the interface of SiGe (Ge fraction 0.84375) with Ge on Si0.4375Ge0.5625(110) was studied in HSE06 + SOC, where its conduction band discontinuity ΔEc (positive if higher in Ge) equals -0.0577 eV, its valence band discontinuity ΔEv (positive if higher in Si0.15625Ge0.84375) equals -0.163 eV, its computed energy gap of Si0.15625Ge0.84375 equals 0.799 eV and its computed energy gap of Ge equals 0.578 eV.
Within HSE06 + SOC, the interface of Ge with Si0.78125Ge0.09375Sn0.125 on Ge(001) is found to have a conduction band discontinuity ΔEc (positive if higher in Si0.78125Ge0.09375Sn0.125) of -0.407 eV, a valence band discontinuity ΔEv (positive if higher in Ge) of 0.396 eV, a computed energy gap of Ge of 0.716 eV and a computed energy gap of Si0.78125Ge0.09375Sn0.125 of 0.705 eV.
InAs0.75Sb0.25/In0.75Ga0.25As on InAs(001) was studied in HSE06 + SOC, where its conduction band discontinuity ΔEc (positive if higher in In0.75Ga0.25As) equals -0.0577 eV, its valence band discontinuity ΔEv (positive if higher in InAs0.75Sb0.25) equals 0.221 eV, its computed energy gap of InAs0.75Sb0.25 equals 0.0625 eV and its computed energy gap of In0.75Ga0.25As equals 0.226 eV.
the interface of PbZr0.25Sn0.75O3 with BaSnO3 on PbZr0.25Sn0.75O3(001) was studied in a dielectric-dependent hybrid + SOC (remark: this method failed a lab check: barrier for electrons), where its conduction band discontinuity ΔEc (positive if higher in BaSnO3) equals -1.60 eV.
the interface of GaSb with In0.375Ga0.625As0.8125Sb0.1875 on GaSb(001) was studied in HSE06 + SOC, where its conduction band discontinuity ΔEc (positive if higher in In0.375Ga0.625As0.8125Sb0.1875) equals -0.747 eV, its valence band discontinuity ΔEv (positive if higher in GaSb) equals 0.243 eV, its computed energy gap of GaSb equals 0.589 eV and its computed energy gap of In0.375Ga0.625As0.8125Sb0.1875 equals 0.0851 eV.
Within HSE06 + SOC, the interface of MgZnO (Mg fraction 0.3125) with Mg0.25Cd0.125Zn0.625O on GaN(0001) is found to have a conduction band discontinuity ΔEc (positive if higher in Mg0.25Cd0.125Zn0.625O) of -0.435 eV, a computed energy gap of Mg0.3125Zn0.6875O of 3.14 eV and a computed energy gap of Mg0.25Cd0.125Zn0.625O of 2.66 eV.
Within HSE06 + SOC, Al0.625Ga0.375N/GaN on AlN(0001) is found to have a conduction band discontinuity ΔEc (positive if higher in GaN) of -0.768 eV, a computed energy gap of Al0.625Ga0.375N of 4.69 eV and a computed energy gap of GaN of 3.32 eV.
Zn0.375Mg0.625S/ZnS0.6875Te0.3125 on ZnS0.6875Te0.3125(001) was studied in HSE06 + SOC, where its conduction band discontinuity ΔEc (positive if higher in ZnS0.6875Te0.3125) equals -0.274 eV, its valence band discontinuity ΔEv (positive if higher in Zn0.375Mg0.625S) equals -1.59 eV, its computed energy gap of Zn0.375Mg0.625S equals 3.92 eV and its computed energy gap of ZnS0.6875Te0.3125 equals 2.06 eV.